Calculated properties

We ran r²SCAN on a neutral Te interstitial in Sr4Te3 (space group R-3m) (28-atom cell) and found that its maximum displacement of a host atom from its unrelaxed position is 0.076 Å.
When a vanadium substitutional on Ge in alpha-GeS (1 out of 16) is calculated with DD-RSH-CAM, the calculated ε(lowest unoccupied) − ε(highest occupied) is 1.752 eV, the total spin moment m_s of the cell is 3 μ_B and the largest on-site spin moment is 2.564 μ_B.
We ran r²SCAN on the Au_Si defect in sinoite (Si2N2O) (1 out of 16) and found that its total spin moment m_s of the cell is 1 μ_B and its largest on-site spin moment is 0.259 μ_B.
When the (11-20) surface of Cd4SnS4Se (space group R3m) (5.8 Å film) is calculated with PBEsol, the density of states N(E) averaged over approximately E_F ± 0.2 eV is 0.171 states/eV per atom.
We ran HSE06 on RhAsP (space group P21/c) and found that its calculated electronic band gap is 0.90 eV.
We ran r²SCAN on Au4InSnSb2 (1 0 0) (space group I4/mmm) (thickness t = 14.1 Å) and found that its nearest-neighbor distance averaged over all atoms is 2.801 Å, its geometric slab thickness excluding atomic radii is 11.52 Å and its shortest interatomic contact is 2.737 Å.
When Zr2CuZn6 (10-10) (space group P-3m1) (thickness t = 9.3 Å) is calculated with BEEF-vdW, the density of states N(E) averaged over approximately E_F ± 0.2 eV is 0.624 states/eV per atom.
We ran r²SCAN on Ge substituting for Al in TaIrCoAl (space group R3m) (1 in 8) and found that its substitution energy is 2.04 eV.
We ran HSE12s on Pd5Sn (10-10) (space group R32) (thickness t = 8.3 Å) (remark: doubtful: it includes the strain energy of another functional's geometry) and found that its surface energy is 1.44 J/m².
When BiSb3O2S4 (space group Cm) is calculated with PBEsol, the formation energy from the elements is -0.65 eV atom⁻¹.
When the In_Zn defect in Mg3ZnO4 (space group C2/c) (1 out of 4) is calculated with r²SCAN, the a-axis lattice constant is 10.49 Å, the lattice parameter b is 6.051 Å, the c-axis lattice parameter is 5.240 Å, the average distance from the dopant site to its 6 nearest neighbors is 2.235 Å and the relative variation of the volume per atom is 4.214 %.
When AgCuGa2Se4 (space group I-4) is calculated with PBEsol, the bulk modulus B_0 is 66 GPa.
When NiSnSb (0001) (space group R-3m) (thickness t = 7.0 Å) is calculated with PBEsol+DMFT, the maximum dynamically screened moment of a d shell in the paramagnetic state is 0.077 μ_B, the max. d-shell μ_inst is 0.967 μ_B and the effective mass enhancement is 1.182.
When the Al_Zn defect in Be2ZnTe3 (space group Cc) (1 out of 6) is calculated with HSE06, the calculated largest energy gap near the Fermi level is 2.487 eV and the calculated ε(lowest unoccupied) − ε(highest occupied) is 0.000 eV.
When SrAgVTe3 (0 0 1) (space group P21/m) (thickness t = 9.4 Å) is calculated with HSE06, the largest on-site spin moment is 2.195 μ_B.
We ran AK13 on Rb2In2SeS3 (space group Pm) (remark: doubtful) and found that its conduction-band effective mass is 0.61 m_0.
When Ir3Ga2Al (1 1 0) (space group P4/mmm) (thickness t = 8.5 Å) is calculated with PET-MAD-S 1.6 (machine-learned potential), the surface energy is 1.73 J/m².
When a neutral Ni vacancy (site 2 of 3) in FePt2Ni5 (space group Cmmm) (32-atom cell, from the pure elements) is calculated with PBEsol, the ΔE_f is 1.63 eV.
We ran PBEsol on a thin film exposing the (100) face of Mg2Ag2In (about 8 Å thick, orientation given in the ordered crystal's axes, with mercury in place of the outermost silver) and found that its electron work function is 4.01 eV.
We ran r²SCAN on the (110) surface of BaSrAl2 (space group Cmcm) (13.1 Å film) and found that its surface energy is 0.66 J/m².
We ran r²SCAN on the Pb_Pd^0 defect in Cs2PbPdCl6 (space group Fm-3m) (simulation box of 40 atoms) and found that its mean outward displacement of first-shell atoms from the defect site is 0.151 Å and its maximum displacement of a host atom from its unrelaxed position is 0.776 Å.
When TeSe3O (space group P1) is calculated with PBEsol, the a-axis lattice constant is 7.663 Å, the lattice parameter b is 9.959 Å and the c-axis lattice parameter is 9.995 Å.
When a neutral Cu-on-Pd antisite in CaLaPdCu (space group F-43m) (32-atom cell) is calculated with r²SCAN, the mean outward displacement of first-shell atoms from the defect site is 0.005 Å and the maximum displacement of a host atom from its unrelaxed position is 0.023 Å.
We ran r²SCAN on BaCoF6 (11-20) (space group R-3m) (thickness t = 10.9 Å) and found that its valence band maximum below the vacuum level is 8.70 eV.
When Ba2AuP (1 1 0) (space group Fm-3m) (thickness t = 13.8 Å) is calculated with HSE06, the surface energy is 0.49 J/m².
When Ca substituting for Hg in HgTe (space group P3221) (1 in 12) is calculated with r²SCAN, the a-axis lattice constant is 4.682 Å, the c-axis lattice parameter is 10.57 Å, the average distance from the dopant site to its 2 nearest neighbors is 3.083 Å and the relative variation of the volume per atom is 0.455 %.
We ran HSE06 on Co substituting for Hf in cotunnite HfO2 (space group Pnma) (12.5% Co) (remark: doubtful: the cell isn't fully relaxed) and found that its calculated largest energy gap near the Fermi level is 1.329 eV, its calculated ε(lowest unoccupied) − ε(highest occupied) is 0.876 eV, its total spin moment m_s of the cell is 3 μ_B and its largest on-site spin moment is 2.956 μ_B. Experimentally, undoped HfO2 (phase not stated) has a band gap of 5.65 eV (300 K).
When P substituting for Sb (site 1 of 5) in InGa5AsSb5 (space group P3m1) (1 in 20) is calculated with PBEsol, the substitution energy is -0.21 eV.
We ran PBEsol on MnFeCo3PtNi2 (space group P2/m) (remark: doubtful: it relaxed to a cell whose proportions differ from the given one's by over 8%) and found that its density of states N(E) averaged over approximately E_F ± 0.4 eV is 1.204 states/eV per atom, its spin polarization P close to the Fermi level is -9.01 %, its shear modulus (VRH average) is 99.90 GPa, its VRH Young's modulus is 255.9 GPa, its maximum zone-centre phonon frequency ω_max of the modelled cell is 286.1 cm⁻¹ and its largest on-site spin moment is 2.931 μ_B.
When Sc2SbTe (11-20) (space group R3m) (thickness t = 4.0 Å) is calculated with LDA, the electron work function is 4.25 eV.
When a sheet of HoSI (space group Pmmn) (1 layer) is calculated with LDA (VWN), the total magnetic moment per atom is 1.33 μB/atom.
We ran PET-OMAD-S (machine-learned potential) on Ba2Au3 (space group R-3m) and found that its softest optical mode frequency at q = 0 (negative if unstable) is 49.38 cm⁻¹.